Calculations on the (110) MnAl surface in P4/mmm (11.6-Å-thick slab) with DFT (PBEsol) yield a computed band gap of 0.0 eV.